Computed values

Task: estimate the r²SCAN result for the HfPtCuIn (110) surface (F-43m, no. 216) (9.1 Å slab).
Answer: surface formation energy 1.56 J m-2